Computed values

PBEsol on HSE06 geometries run on 4H-carborundum, complex formed by a C vacancy and a Si-on-C antisite, 4H polytype, charge -1, spin 1/2, on the quasi-cubic site of C and the quasi-cubic site of C, about C1 symmetry, nucleus: Si with 4 C at 1.89 to 1.90 Å, 6.07 Å from the atom with the most spin finished: spin density integrated over the atom's Voronoi cell = 0.021 electrons
RPBE run on L12 Al₃Sc Σ5 (210)[001] symmetric tilt boundary with Ta replacing Al, 0.89 solute atoms/nm² (remark: not checked against measurements) finished: E_seg (best site, relative to the matching site in bulk Al₃Sc, negative if bound) = -0.65 eV
r2SCAN+rVV10 run on SOCl2 adsorbed on α-cristobalite SiO2(101) with 4.9 single silanols per nm², coverage 0.61 per nm², intact finished: substrate deformation energy E_def,sub = 0.11 eV, adsorbate contribution to the deformation energy = 0.01 eV, interaction energy of adsorbate and substrate frozen in their adsorbed geometries = -0.65 eV, non-local van der Waals contribution to the adsorption energy = -0.20 eV, ΔZPVE upon adsorption = 0.02 eV, maximum adsorbate vibrational wavenumber (harmonic approximation) = 1208 cm⁻¹
HSE06 on r2SCAN geometries run on a-InGaO (In:Ga = 3:1), O atom (bonded to 4 In at 2.13 to 2.40 Å), pristine structure from quench run 1 (remark: such values missed their lab check; a learned potential made the glass; the sign means little, as η is near 1) finished: ¹⁷O quadrupole coupling C_Q (eQV_zz/h) = 2.43 MHz
harmonic transition-state theory on rev-vdW-DF2 run on the reaction CH3C(C)O* → CH2C(C)O* + H* on Ru(10-15) (remark: this method missed its lab check on barriers) finished: log₁₀ of the forward rate constant kf (s⁻¹) at 200 °C = 10.3, log₁₀ of the forward rate constant kf (s⁻¹) at 300 °C = 10.7, log₁₀ of the forward rate constant kf (s⁻¹) at 400 °C = 10.9, log10(k_rev/s⁻¹) at 300 °C, per site at unit coverages = 7.0
r2SCAN+rVV10 run on P21/c monoclinic phase of Hf₀.₅Zr₀.₅O₂ with Al dopants at 6.25% of cation sites and charge-neutralizing O vacancies at 1.56% of sites, Hf₁₅Zr₁₅Al₂O₆₃ SQS supercell, one configuration, matched to the polar phase's (001) plane at +1% biaxial strain, own lowest-energy orientation finished: density (ρ) = 7.768 g/cm3, effective polar phonon frequency = 353 cm⁻¹
HISS run on cubic diamond (carbon), substitutional Ni dopant, total spin moment of 0 μB in the +2 charge state and 1 μB in the +1 charge state (remark: such barriers missed their lab check, and real ones can be far lower) finished: classical barrier to hole trapping by the defect in charge state +1, from configuration-coordinate curves = 0.00 eV, Marcus activation energy for hole capture by the defect in charge state +1 = 0.00 eV
RPBE//rev-vdW-DF2 run on P2 on the Ni/Si-terminated (111) surface of NiSi (remark: the same calculation in rev-vdW-DF2 missed its lab check) finished: E_form using PH₃ gas and H₂ gas as references = -1.17 eV
HSE06 hybrid DFT run on wurtzite AlN (space group P63mc), interstitial H next to interstitial N, charge -1, spin 1/2, about Cs symmetry, nucleus: Al with 5 N at 1.92 to 1.99 Å, 1.94 Å from the atom with the most spin, mean of 2 alike (remark: this charge is never the stable one; the isotropic part lacks core polarization) finished: a_iso(²⁷Al) = -26.5 MHz, axial part b of the aluminum-27 hyperfine interaction (A∥ = A_iso + 2b) = 2.37 MHz
ωB97M-V without VV10//ωB97X-D3(BJ) run on gaseous MoO2S, name: dioxosulfidomolybdenum finished: total dipole moment = 4.12 D
r2SCAN meta-GGA run on an As dangling bond (backed by one As, one Ga and one In) with added OH near the interface of Al2O3 on As-terminated In0.5Ga0.5As(001), 0.9 Å into the In0.5Ga0.5As from interface 1, the upper As-terminated (001) face of In0.5Ga0.5As against Al2O3 (remark: one site in one model; shallow levels aren't counted; a lower structure may be missing; the passivant doesn't stay bonded at the defect; the defect moves or rebonds away from this site) finished: charge state stable throughout the band gap of In₀.₅Ga₀.₅As = -1 e
r2SCAN meta-GGA run on amorphous InGaZnO4 of low density (5.24 g/cm³), In atom (bonded to 5 O; to 6 O without the defect; 3.39 Å from the defect) at an O vacancy (charge +2; the missing O was bonded to 1 Ga and 2 Zn; nearest metals Zn at 2.1 Å, Zn at 3.1 Å, Zn at 3.3 Å, Zn at 3.4 Å and In at 3.4 Å) (remark: such values missed their lab check, which had only other elements; a learned potential made the glass; includes a lasting rearrangement of the glass) finished: QCC C_Q for In-115 = -253 MHz, asymmetry parameter η of the electric field gradient tensor = 0.43
a collision-limit estimate on r2SCAN-D4//PBE0-D3(BJ) run on gas-phase reaction GeI3 → GeI2 + I (remark: not checked against measurements) finished: upper bound on log10(k∞/s⁻¹) at 200 °C = 3.3, upper bound on log10(k∞/s⁻¹) at 300 °C = 5.6, upper bound on log10(k∞/s⁻¹) at 400 °C = 7.2
optB88-vdW//rev-vdW-DF2 run on the reaction Ti(CH3CH(CH3)O)4(g) + Si2H6(g) → TiSi2(s) + 4 CH3C(CH3)O(g) + 5 H2(g) (remark: this method missed its lab check, putting depositions too far uphill) finished: electronic contribution to the reaction energy = 5.62 eV, reaction free energy at 200 °C with each gas at 1 bar = 0.18 eV, reaction free energy at 300 °C with each gas at 1 bar = -0.79 eV, reaction free energy at 400 °C with each gas at 1 bar = -1.76 eV
PBEsol ΔSCF on HSE06 geometries run on SiO₂/Si(110) interface, Si atom (bonded to 3 Si at 2.34 to 2.39 Å; 2.1 Å from the defect's centre; 6.7 Å into the Si from the interface) at a Si vacancy (charge -1; spin moment 1 μB; 6.7 Å into the Si from the interface) in a stack (remark: atoms' shifts narrowly missed their lab check; one small model of the interface; the frozen core made Si's shifts 12% too large in test molecules; not converged with the cell's size) finished: Si 2p initial-state shift with respect to the average binding energy in the interior of the silicon without the defect = -0.64 eV
CCSD(T)//ωB97M-V run on gas-phase reaction RhCl(PF3)2 + H2 → RhH(PF3)2 + HCl (remark: not checked against measurements; the saddle lies below the separated products; oxidative addition wasn't searched) finished: enthalpy of activation, ΔH‡, at T = 298 K for a single step, with separated reactants as the zero of enthalpy = 19.2 kJ/mol
ωB97M-V//ωB97X-D3(BJ) run on the gas-phase dissociative electron attachment e⁻ + Rh(OMe) → Rh + OCH3⁻ (remark: not checked against measurements; a ground state's spin is unsure; an atom's spin-orbit lowering may be too small) finished: thermochemical threshold Eth(0 K) = 1.21 eV
RPBE//rev-vdW-DF2 run on cleavage of fluorine from surface-bound SiClF, with SiCl and F both staying adsorbed, on Mo₃Si(110) terminated by silicon finished: reaction barrier measured from the adsorbed reactant = 0.56 eV
HSE06+rVV10 on r2SCAN+rVV10 geometries run on one Mo atom on free-standing monolayer 1T-PtSe2 with one Se vacancy in the upper face, where it lands from above, in a periodic sheet of 47 atoms finished: E_HOMO vs. vacuum level on the side with the atom = -5.93 eV, LUMO energy relative to the vacuum level on the atom's side = -4.59 eV
r2SCAN meta-GGA run on CuAu-ordered AlAs₂Ga, interstitial Mo atom, atomically ordered alloy finished: Q_Bader(Mo), q = +2 = 0.47 e, Q_Bader(Mo), q = +1 = 0.25 e, Q_Bader(Mo), q = 0 = 0.06 e
ωB97M(2)//PBE0-D3(BJ) run on the gas-phase reaction TaEt3 → TaEt2 + Et (remark: a ground state's spin is unsure) finished: bond dissociation enthalpy at 298 K = 279.2 kJ/mol
ωB97M-V//r2SCAN+rVV10 run on amorphous Al₂O₃ surface with 7.2 F atoms per nm², reaction MoF6 → MoF5* + F*, A = 1.11 nm² per cell (remark: r2SCAN+rVV10 missed its lab check on barriers; one patch of a glass that a learned potential made; the slab has a lower form) finished: apparent barrier (transition state vs. separated reactants) = -2.01 eV
r2SCAN meta-GGA run on Ca2MgPd2 (space group Immm) (remark: not checked against measurements) finished: Pd p-state weight in the summed PDOS at EF = 9 %, Pd d-state weight in the summed PDOS at EF = 12 %
PBE0-D3(BJ) run on the gas-phase reaction Ge(nPr)4 → GeH(nPr)3 + propene (remark: not checked against measurements) finished: one-step enthalpy of the transition state relative to the reactants at 298 K = 347.2 kJ/mol, ΔS^‡ for one step at 298 K, 1 bar = -1 J/(mol K)
DD-RSH-CAM run on trigonal Te (space group P3121), interstitial H finished: distance between H and its nearest neighbor Te in the +1 charge state = 1.71 Å, distance between H and its nearest neighbor Te in the -1 charge state = 1.89 Å
HSE06 (partly with r2SCAN force constants) + T-matrix and Boltzmann transport run on monoclinic hafnium(IV) oxide, O-site P, 1×10²⁰ cm⁻³ defects of net charge +5, phosphorus displaced on relaxation to a quasi-interstitial position by the empty threefold oxygen site, scattering by free electrons and holes omitted (remark: the same calculation in r2SCAN missed its lab check on dopants that give free carriers; the defect's scattering is probably a little low; the host's anharmonic force constants fit less well than usual) finished: ⟨τph-def⁻¹⟩ at 1.5 THz (IFC perturbation only) = 16 ns⁻¹, ⟨τph-def⁻¹⟩ at 2 THz (IFC perturbation only) = 56 ns⁻¹, ⟨τph-def⁻¹⟩ at 3 THz (IFC perturbation only) = 140 ns⁻¹, ⟨τph-def⁻¹⟩ at 4 THz (IFC perturbation only) = 160 ns⁻¹, ⟨τph-def⁻¹⟩ at 6 THz (IFC perturbation only) = 190 ns⁻¹, ⟨τph-def⁻¹⟩ at 8 THz (IFC perturbation only) = 210 ns⁻¹
r2SCAN meta-GGA run on a-InZnO (In:Zn = 1:3), free of defects (remark: such values missed their lab check; a learned potential made the glass) finished: mean absolute ¹⁷O quadrupolar coupling constant C_Q averaged over 4 quenched samples = 2.41 MHz, mean absolute ¹⁷O quadrupolar coupling constant C_Q (minimum of 4 quenched samples) = 2.33 MHz, ¹⁷O NMR quadrupolar coupling C_Q (mean absolute value, maximum over 4 melt-quench models) = 2.58 MHz, scatter (1σ) of the mean size of the quadrupole coupling C_Q of ¹⁷O (over 4 quenched samples) = 0.12 MHz, mean size of the quadrupole coupling C_Q of ⁶⁷Zn (mean over 4 quenched samples) = 20.6 MHz, mean size of the quadrupole coupling C_Q of ⁶⁷Zn (lowest of 4 quenched samples) = 19.7 MHz
CCSD(T)//ωB97X-D3(BJ) run on gas-phase dissociation AlMe2(OEt) → AlMe(OEt) + CH3 (remark: not checked against measurements) finished: bond dissociation energy D_0 = 3.53 eV
PBE0-D3(BJ)//ωB97X-D3(BJ) run on the gas-phase dissociative electron attachment e⁻ + SnH2(SiH3) → SnH2⁻ + SiH3 (remark: not checked against measurements) finished: thermochemical threshold Eth(0 K) = 0.56 eV
r2SCAN meta-GGA run on hafnon (hafnium(IV) silicate), Hf vacancy, lowest-energy configuration for each charge state (remark: not checked against measurements) finished: (0/-2) CTL above the VBM = 0.84 eV, pressure dependence of the (0/-2) level above EV, d(ET − EV)/dP = 14 meV/GPa, shift per unit pressure of the (0/-2) trap depth measured from the conduction band edge, EC − ET = 11 meV/GPa
vdW-DF2 run on EtCOOH adsorbed on bare CoSi2(111), ending in a Si-Co-Si trilayer, coverage 0.91 × 10¹⁴ cm⁻², molecular state (remark: not checked against measurements; at best metastable, as a reacted form is lower in r2SCAN+rVV10) finished: adsorption energy, defined as E(adsorbate/surface) − E(surface) − E(free adsorbate) = -0.40 eV
a collision-limit estimate on CCSD(T)//PBE0-D3(BJ) run on the gas-phase reaction ZrF3(OH) → ZrF3 + OH (remark: not checked against measurements) finished: upper bound on log10(k∞/s⁻¹) at 200 °C = -42.2, upper bound on log10(k∞/s⁻¹) at 300 °C = -31.9, upper bound on log10(k∞/s⁻¹) at 400 °C = -24.6